DFT results

Compound; Symmetry; Case; experiment; Theory; Remark; Result
Cd2Zn2S3Se; Pm, No. 6; -; -; PBEsol; -; "isotropic shear modulus μ (Hill approximation) 22.61 GPa; isotropic Young's modulus in the Voigt–Reuss–Hill (VRH) scheme 60.81 GPa; VRH Poisson's ratio 0.345"
ZrTi2N3; I4/mmm, No. 139; -; -; r²SCAN+SOC; -; DOS near E_F (about ±0.4 eV) 0.395 states/eV per atom
Ti2CrMo3N6; P-31m, No. 162; -; -; PBE; -; ΔE_f -0.8 eV per atom
hexagonal-diamond Ge; -; neutral monovacancy (V_Ge), in-plane strain: +1.2% biaxial, plane: (0001), cell size: 36 atoms, μ_i = μ_i(pure element); Ge (Fd-3m): vacancy formation energy = 2 eV (quenching); GFN1-xTB (tight binding); -; formation enthalpy 0.7 eV
Ti4Ge3Si5; C2; Al substituting for Ge (site 2 of 3), 1 in 9; -; PBEsol; -; substitution energy E_sub 0.2 eV
B20 CoSi; P213; (001) surface, 8.9 Å film; -; MACE-MPA-0 (machine-learned potential); -; surface formation energy 2.0 J m-2
BiSbGa2Te6; Pm, No. 6; two-dimensional crystal, thickness 1 layer; -; PBE+D3(BJ); doubtful; VBM depth below vacuum 4.8 eV
NaCuAs; P63/mmc, No. 194; zirconium incorporated on the sodium sublattice (Zr_Na), 1/8 substitution; -; PBEsol; doubtful: it includes the strain energy of another functional's geometry; substitution energy E_sub -2.1 eV
TaW3; Fm-3m; (110) surface, 9.0 Å film; -; PBE; doubtful: it includes the strain energy of another functional's geometry; surface formation energy 3.2 J m-2
TiSiC2; P3m1, No. 156; (11-20) surface, slab thickness = 4.9 Å; -; PBE; -; computed VBM–CBM gap 0.4 eV
fluorite-type AuGa2; -; -; -; PBEsol; -; DOS near E_F (about ±0.4 eV) 0.310 states/eV per atom
MoCrO4; Cmmm, No. 65; (1 0 0) surface, slab thickness = 9.7 Å; -; PBE; not the ground state; work function φ 5.5 eV